| crystal | system | theory | remark | εr^S (static, mean) | static relative permittivity εr along the film normal at constant strain | mean high-frequency relative permittivity | clamped static relative permittivity along a (long axis) | ε22(0), electronic plus ionic, at fixed strain | ε33^S (static, polar axis c) |
|---|---|---|---|---|---|---|---|---|---|
| polar orthorhombic (Pca21) ZrO2 with Sr on 3.12% of the cation sites and compensating vacancies on 1.56% of the O sites | (111) film at -2% biaxial strain, one quasi-random Zr31SrO63 cell | DFT (PBEsol) | not checked against measurements | 25.5 | 27.3 | 5.46 | 21.7 | 26.4 | 28.5 |